First-principles data

r2SCAN+rVV10 run on clean molybdenum (110) surface, reaction [C5H14NSi]* + SiH2(NEt2)2 → NEt2* + [C5H14NSi]SiH2(NEt2)* (SiH2(NEt2)2 = bis(diethylamino)silane) at a full inhibitor layer of (dimethylamino)trimethylsilane (bound by SiMe3(NMe2) → SiC5H14N* + ½ H2; 2.0 per nm²), cell footprint 1.54 nm² (remark: not checked against measurements; from a constrained structure, not a true saddle) finished: transition-state energy relative to the separated reactants = 2.68 eV, activation barrier from the adsorbed state = 3.28 eV
r2SCAN+rVV10 run on amorphous WO3 with an OH density of 4.1 nm⁻², as a model of native W oxide, reaction MoCl5 → MoCl4* + Cl* at a full inhibitor layer of bis(dimethylamino)dimethylsilane (bound by SiMe2(NMe2)2 + 2 H* → SiC4H13N* + C2H7N; 2.0 per nm²), cell footprint 1.46 nm² (remark: not checked against measurements; from a constrained structure, not a true saddle; one patch of a glass that a learned potential made; other bonds change too; the reference layer relaxed to a lower form) finished: transition-state energy relative to the separated reactants = -0.38 eV, change in transition-state energy due to the inhibitor (inhibited − uninhibited, most favorable site on each) = 0.36 eV
r2SCAN+rVV10 run on amorphous Si28B6P4O75 (BPSG, 3 B : 2 P : 14 Si), reaction P=O + HF → P(F)-OH of one molecule with one P=O bond, at one 1.46 Å bond picked for a low transition state and for a low product, with the attacked P bonded to 4 O, and the double bond's O to 1 P (remark: barely checked against measurements; the glass is a bond-switching model; other bonds change too; probably about 0.2 eV too low, to judge by coupled cluster on molecules; the highest of 2 saddles) finished: TS energy (relative to the isolated molecule and bare glass) = -0.03 eV, transition-state energy above the molecule's lowest state beside the bond = 0.53 eV
r2SCAN+rVV10 run on amorphous H12Si108 (a-Si:H, 10 at.% H), reaction Si-Si + NH3 → Si-NH2 + H-Si of one molecule with one Si-Si bond, at one representative 2.37 Å bond, attacked Si coordinated to 4 Si, leaving Si coordinated to 4 Si at 90°, 96° and 116° to that bond (remark: barely checked against measurements; a learned potential made the glass; some cells of the glass have a lower form; probably about 0.2 eV too low, to judge by coupled cluster on molecules; the highest of 2 saddles) finished: TS energy (relative to the isolated molecule and bare glass) = 2.75 eV
rev-vdW-DF2//r2SCAN+rVV10 run on amorphous Al2O3 with 7.2 OH per nm², reaction [C2H5S]* + MoO2Cl2 → Cl* + [C2H5S]MoO2Cl at a full inhibitor layer of ethanethiol (bound by EtSH + OH* → C2H5S* + H2O; 4.5 per nm²), less one molecule per cell,, 1.11 nm² cell (remark: not checked against measurements; one patch of a glass that a learned potential made; the slab has a lower form) finished: transition-state energy relative to the separated reactants = -0.47 eV, activation barrier from the adsorbed state = 0.51 eV, reaction energy from the separated reactants to the adsorbed products = -1.02 eV, reaction energy including product desorption, relative to the separated reactants = -0.31 eV
optB88-vdW//r2SCAN+rVV10 run on clean copper (111) surface, reaction [C5H4N]* + Hf(NMe2)4 → NMe2* + [C5H4N]Hf(NMe2)3* (Hf(NMe2)4 = tetrakis(dimethylamido)hafnium) at a full inhibitor layer of pyridine (bound by pyridine → C5H4N* + ½ H2; 4.7 per nm²), less one molecule per cell,, cell footprint 1.48 nm² (remark: not checked against measurements; from a constrained structure, not a true saddle) finished: transition-state energy relative to the separated reactants = 0.58 eV, activation barrier from the adsorbed state = 1.75 eV
r2SCAN+rVV10 run on HfSiO4 glass, reaction Si-O + H2O → Si-OH + H-O of one molecule with one Si-O bond, one representative site, d(Si–O) = 1.62 Å, ∠Si–O–Si = 133°, attacked Si bound to 4 O, leaving O to 2 Si (remark: barely checked against measurements; a learned potential made the glass; probably about 0.2 eV too low, to judge by coupled cluster on molecules; the search is unsure in glasses with a metal) finished: TS energy (relative to the isolated molecule and bare glass) = 1.33 eV, transition-state energy above the molecule's lowest state beside the bond = 1.79 eV
rev-vdW-DF2//r2SCAN+rVV10 run on bare TiN(100), reaction [C6H13S]* + MoO2Cl2 → Cl* + [C6H13S]MoO2Cl at a full inhibitor layer of hexanethiol (bound by HexSH → C6H13S* + ½ H2; 5.6 per nm²), 1.78 nm² cell (remark: not checked against measurements; from a constrained structure, not a true saddle; the top may be a constrained point on the way into the layer) finished: transition-state energy relative to the separated reactants = 1.73 eV
optB88-vdW//r2SCAN+rVV10 run on amorphous Si3N4 film surface with NH2 and NH site densities of 4.3 and 4.3 nm⁻², respectively, reaction N-H* + Ru(EtCp)2 → N-Ru(EtCp)* + EtCpH (Ru(EtCp)2 = bis(ethylcyclopentadienyl)ruthenium) at a full inhibitor layer of 1,2,4-triazole (bound by triazole + NH2* → C2H2N3* + NH3; 3.4 per nm²), cell footprint 1.16 nm² (remark: not checked against measurements; its edge-sharing tetrahedra may be unusually reactive; one patch of a glass that a learned potential made; the slab has a lower form) finished: transition-state energy relative to the separated reactants = 2.07 eV, activation barrier from the adsorbed state = 3.16 eV, change in transition-state energy due to the inhibitor (inhibited − uninhibited, most favorable site on each) = 0.77 eV, reaction energy from the separated reactants to the adsorbed products = 0.83 eV, reaction energy including product desorption, relative to the separated reactants = 1.81 eV
ωB97M-V//r2SCAN+rVV10 with a CCSD(T) cluster correction run on Si(100)-(2×1) with two H per dimer, one on each dimer atom, reaction Si-H* + SiH3(NSi2H6) → Si-SiH3* + disilazane, cell footprint 1.18 nm² (remark: r2SCAN+rVV10 missed its lab check on barriers) finished: transition-state energy relative to the separated reactants = 1.28 eV
rev-vdW-DF2//r2SCAN+rVV10 run on disordered RuO2 layer on Ru(0001), with 3.8 OH per nm² (a model of ruthenium's native oxide), reaction O-[C3H9Si]* + Hf(NMe2)4 → O-Hf(NMe2)3* + [C3H9Si]NMe2 (Hf(NMe2)4 = tetrakis(dimethylamido)hafnium) at a full inhibitor layer of (dimethylamino)trimethylsilane (bound by SiMe3(NMe2) + H* → SiC3H9* + C2H7N; 2.5 per nm²), less one molecule per cell,, 1.57 nm² cell (remark: not checked against measurements; from a constrained structure, not a true saddle; its electronic state is in doubt; one patch of a glass that a learned potential made; other bonds change too; the top may be a constrained point on the way into the layer) finished: transition-state energy relative to the separated reactants = 1.59 eV
rev-vdW-DF2//r2SCAN+rVV10 run on amorphous SiO2 surface with an OH density of 4.1 nm⁻², reaction O-H* + Mo(NtBu)2(NMe2)2 → O-Mo(NtBu)2(NMe2)* + HNMe2 (Mo(NtBu)2(NMe2)2 = bis(tert-butylimido)bis(dimethylamido)molybdenum) at a full inhibitor layer of (dimethylamino)trimethylsilane (bound by SiMe3(NMe2) + H* → SiC3H9* + C2H7N; 2.8 per nm²), less one molecule per cell,, cell footprint 1.45 nm² (remark: not checked against measurements; one patch of a glass that a learned potential made; the slab has a lower form) finished: transition-state energy relative to the separated reactants = -0.46 eV, activation barrier from the adsorbed state = 0.19 eV, reaction energy from the separated reactants to the adsorbed products = -1.04 eV, reaction energy including product desorption, relative to the separated reactants = -0.55 eV
rev-vdW-DF2//r2SCAN+rVV10 run on clean tungsten (110) surface, reaction MoOCl4 → MoOCl3* + Cl* at a full inhibitor layer of trimethoxy(propyl)silane (bound by Si(nPr)(OMe)3 → SiC5H13O2* + CH2O* + ½ H2; 2.0 per nm²), cell footprint 1.48 nm² (remark: not checked against measurements; the inhibitors move aside, over an unknown barrier) finished: transition-state energy relative to the separated reactants = -1.97 eV
PBE0-D3(BJ) on r2SCAN+rVV10 geometries run on amorphous organosilicate dielectric (SiCOH) averaging 0.33 methyl groups per silicon atom (simulated as Si30C10O55H30), reaction Si-CH3 + H2O → Si-OH + CH4 of one molecule with one Si-CH3 bond, at one 1.83 Å bond picked as typical, with the attacked Si bonded to O at 1.61, O at 1.62, O at 1.64 and C at 1.83 Å, and the leaving C to 3 H and 1 Si at angles of 110°, 111° and 112° to the bond (remark: barely checked against measurements; the glass is a bond-switching model; probably about 0.2 eV too low, to judge by coupled cluster on molecules) finished: TS energy (relative to the isolated molecule and bare glass) = 1.90 eV, transition-state energy above the molecule's lowest state beside the bond = 2.15 eV
optB88-vdW//r2SCAN+rVV10 run on clean ruthenium (0001) surface, reaction [CH3O3S]* + Ru(EtCp)2 → EtCp* + [CH3O3S]Ru(EtCp)* (Ru(EtCp)2 = bis(ethylcyclopentadienyl)ruthenium) at a full inhibitor layer of methanesulfonic acid (bound by MeSO3H → CH3SO3* + ½ H2; 5.7 per nm²), cell footprint 1.57 nm² (remark: not checked against measurements; a surface atom is drawn up, over an unknown barrier; an inhibitor lifts off the surface, over an unknown barrier; from a constrained structure, not a true saddle; includes a rearrangement of the surface; its electronic state is in doubt) finished: transition-state energy relative to the separated reactants = 6.19 eV, activation barrier from the adsorbed state = 7.17 eV
HSE06-D3(BJ)//r2SCAN+rVV10 run on amorphous HfO2 surface with an OH density of 6.7 nm⁻², reaction O-H* + Hf(MeCp)2Me(OMe) → O-Hf(MeCp)2(OMe)* + CH4 (Hf(MeCp)2Me(OMe) = methoxo(methyl)bis(methylcyclopentadienyl)hafnium) at a full inhibitor layer of trimethoxy(propyl)silane (bound by Si(nPr)(OMe)3 + H* → SiC5H13O2* + CH4O; 2.5 per nm²), cell footprint 1.19 nm² (remark: not checked against measurements; from a constrained structure, not a true saddle; one patch of a glass that a learned potential made) finished: transition-state energy relative to the separated reactants = 4.02 eV, activation barrier from the adsorbed state = 4.86 eV, change in transition-state energy due to the inhibitor (inhibited − uninhibited, most favorable site on each) = 4.68 eV
r2SCAN+rVV10 run on phosphorus-doped oxide (PSG) with 1 P per 8 Si (Si32P4O74 cell), reaction P=O + HF → P(F)-OH of one molecule with one P=O bond, for a typical P=O bond of 1.45 Å, d(P–O) = 1.45, 1.57, 1.57, 1.58 Å at the attacked P, doubly bonded O coordinated to 1 P (remark: barely checked against measurements; the glass is a bond-switching model; probably about 0.2 eV too low, to judge by coupled cluster on molecules) finished: TS energy (relative to the isolated molecule and bare glass) = 0.48 eV, transition-state energy above the molecule's lowest state beside the bond = 1.28 eV
r2SCAN on r2SCAN+rVV10 geometries run on Si2N2O glass, reaction Si-N + HF → Si-F + H-N of one molecule with one Si-N bond, single 1.75 Å bond picked for low TS energy, attacked Si 4-fold coordinated by N, leaving N 3-fold coordinated by Si with its other bonds at 115° and 154° to this one (remark: barely checked against measurements; a learned potential made the glass; probably about 0.2 eV too low, to judge by coupled cluster on molecules; the attacked bond doesn't fully break) finished: TS energy (relative to the isolated molecule and bare glass) = 0.14 eV, transition-state energy above the molecule's lowest state beside the bond = 0.38 eV
r2SCAN on r2SCAN+rVV10 geometries run on amorphous SiBCN network in which 8% of the atoms are hydrogen (simulation cell Si28B24N54C8H10), reaction Si-N + H2 → Si-H + H-N of one molecule with one Si-N bond, for one 1.97 Å bond chosen for a low-energy transition state, attacked Si bonded to 4 N, leaving N bonded to 1 B and 3 Si at 82°, 106° and 126° to that bond (remark: barely checked against measurements; the glass is a bond-switching model; this glass's gap and easiest reactions may be those of defects; probably about 0.2 eV too low, to judge by coupled cluster on molecules) finished: TS energy (relative to the isolated molecule and bare glass) = 0.90 eV, transition-state energy above the molecule's lowest state beside the bond = 0.91 eV
optB88-vdW//r2SCAN+rVV10 run on amorphous InGaZnO4 surface with an OH density of 6.9 nm⁻², reaction [C6H6N]* + HfCl4 → Cl* + [C6H6N]HfCl3 at a full inhibitor layer of aniline (bound by aniline + OH* → C6H6N* + H2O; 4.3 per nm²), cell footprint 1.16 nm² (remark: not checked against measurements; one patch of a glass that a learned potential made; the slab has a lower form) finished: transition-state energy relative to the separated reactants = 0.47 eV, activation barrier from the adsorbed state = 1.14 eV, reaction energy from the separated reactants to the adsorbed products = 0.28 eV, reaction energy including product desorption, relative to the separated reactants = 0.45 eV
PBE0-D3(BJ) on r2SCAN+rVV10 geometries run on hydrogenated amorphous SiCN with 39 atomic percent hydrogen (simulated as Si36N22C28H54), reaction Si-H + H2S → Si-SH + H2 of one molecule with one Si-H bond, at one 1.49 Å bond picked as typical, with the attacked Si bonded to H at 1.49, N at 1.74, N at 1.75 and C at 1.88 Å, and the leaving H to 1 Si (remark: barely checked against measurements; the glass is a bond-switching model; probably about 0.2 eV too low, to judge by coupled cluster on molecules) finished: TS energy (relative to the isolated molecule and bare glass) = 1.90 eV, transition-state energy above the molecule's lowest state beside the bond = 2.22 eV
rev-vdW-DF2 on r2SCAN+rVV10 geometries run on amorphous CaMgSi2O6, reaction Ca-O + H2O → Ca-OH + H-O of one molecule with one Ca-O bond, at one 2.45 Å bond picked for a low transition state and for a low product, with the attacked Ca bonded to 5 O, and the leaving O to 1 Si, 1 Mg and 1 Ca at angles of 98° and 137° to the bond (remark: barely checked against measurements; a learned potential made the glass; other bonds change too; probably about 0.2 eV too low, to judge by coupled cluster on molecules; the search is unsure in glasses with a metal) finished: TS energy (relative to the isolated molecule and bare glass) = -0.25 eV, transition-state energy above the molecule's lowest state beside the bond = 0.23 eV
rev-vdW-DF2//r2SCAN+rVV10 run on amorphous TiO2 surface with an OH density of 4.1 nm⁻², reaction O-H* + MoCl5 → O-MoCl4* + HCl at a full inhibitor layer of trimethoxy(propyl)silane (bound by Si(nPr)(OMe)3 + H* → SiC5H13O2* + CH4O; 2.0 per nm²), less one molecule per cell,, cell footprint 1.46 nm² (remark: not checked against measurements; one patch of a glass that a learned potential made) finished: transition-state energy relative to the separated reactants = -0.20 eV, activation barrier from the adsorbed state = 1.12 eV, change in transition-state energy due to the inhibitor (inhibited − uninhibited, most favorable site on each) = 0.51 eV, reaction energy from the separated reactants to the adsorbed products = -0.92 eV, reaction energy including product desorption, relative to the separated reactants = -0.59 eV
optB88-vdW//r2SCAN+rVV10 run on hydroxylated monoclinic ZrO2 (-111) surface with a bridging OH density of 4.5 nm⁻², reaction O-[C3H9Si]* + Zr(NMe2)4 → O-Zr(NMe2)3* + [C3H9Si]NMe2 (Zr(NMe2)4 = tetrakis(dimethylamido)zirconium) at a full inhibitor layer of (dimethylamino)trimethylsilane (bound by SiMe3(NMe2) + H* → SiC3H9* + C2H7N; 3.0 per nm²), less one molecule per cell,, cell footprint 1.33 nm² (remark: not checked against measurements; the top may be a constrained point on the way into the layer) finished: transition-state energy relative to the separated reactants = 0.21 eV